Computed values

* Hf5NiSn3 (P63/mcm): DFT-r2SCAN average volume per atom 20.3 A^3/atom
* Ni4IrPd (P4/mmm): DFT-r2SCAN ρλ product along the least favorable axis 9.50 ×10⁻¹⁶ Ω m², spin polarization P of the electric current 20 %
* CaYAuZn (F4̄3m, no. 216): DFT-r2SCAN interband contribution to ε_2 at 0.5 eV 103, interband contribution to ε_2 at 0.75 eV 31, interband contribution to ε_2 at 1 eV 11, interband contribution to ε_2 at 1.25 eV 7.1, interband contribution to ε_2 at 1.5 eV 6.6, interband contribution to ε_2 at 2 eV 6.9
* SnP4O11 (Cmce): r2SCAN with spin–orbit coupling spin-splitting energy ΔE (VB) 0.00 meV, valence-band spin-splitting coefficient α 0.00 eV Å, conduction-band spin splitting 0.00 meV, CB spin-splitting coefficient α 0.00 eV Å
* C10H8N4S (P3221): r2SCAN+rVV10 mean Bader basin volume V_Bader of C 10.7 Å3, mean Bader basin volume V_Bader of H 5.7 Å3, mean Bader basin volume V_Bader of N 13.9 Å3, mean Bader basin volume V_Bader of S 25.4 Å3
* C₁₉H₁₅NOS₂ (P2₁, no. 4): r2SCAN+rVV10 N quadrupolar coupling constant C_Q (absolute value) 3.07 MHz, N NQR frequency ν_NQR (highest line) 2.50 MHz
* PdPtAu₂ (R3m, no. 160): DFT-r2SCAN density of electronic states at ε_F 0.51 per eV per atom
* Zr₃PdPt₂ZnGa₂ (Amm2, no. 38): DFT-r2SCAN Zr 4d partial density of states at the Fermi level per eV per Zr atom 0.49, Pd 4d partial density of states at the Fermi level per eV per Pd atom 0.11, Pt 5d partial density of states at the Fermi level per eV per Pt atom 0.14, Zn 3d partial density of states at the Fermi level per eV per Zn atom 0.006, Ga 4s partial density of states at the Fermi level per eV per Ga atom 0.021, Ga 4p partial density of states at the Fermi level per eV per Ga atom 0.24
* rubidium tungstate (C2/m, no. 12): DFT-r2SCAN CBM effective mass 0.56 m0
* NiMn₂S₄ (Fd3̄m, no. 227): DFT-r2SCAN site-resolved magnetic moment (Ni) -1.00 Bohr magnetons, site-resolved magnetic moment (Mn) 3.57 Bohr magnetons, site-resolved magnetic moment (S) -0.12 Bohr magnetons
* Cs₃Dy₃PaS₈ (R3̄m, no. 166): DFT-HSE06 (remark: 4f levels left out) theoretical bandgap energy 1.71 eV
* Ta₄Nb₄W (I4/mmm, no. 139): DFT-r2SCAN (remark: metallic, and in good metals electrons carry most of the heat) ratio of bulk modulus to shear modulus 3.62, longitudinal sound velocity v_L 4.54 km s⁻¹, transverse sound velocity 2.04 km s⁻¹, average sound velocity 2.30 km s⁻¹, θ_D 263 K, minimum phonon thermal conductivity 0.71 W/(m·K)
* Mg3Cu8Ge (R3m): DFT-r2SCAN stiffness coefficient c11 172 GPa, stiffness coefficient c12 81.3 GPa, stiffness coefficient c13 74.6 GPa, stiffness coefficient c33 183 GPa, stiffness coefficient c44 31.5 GPa, stiffness coefficient c14 -8.6 GPa
* ZrHSeBr (R3m): r2SCAN+rVV10 splitting of the top two valence bands 0.81 eV
* Mg₃IrPd₂ (Cmmm, no. 65): DFT-r2SCAN ρλ product along the least favorable axis 16.9 ×10⁻¹⁶ Ω m²
* AcGaWO₆ (P312, no. 149): DFT-r2SCAN E_above_hull 64 meV per atom, E_coh 6.22 eV per atom, density 7.69 g/cm³, ΔE_f with SOC -2.723 eV per atom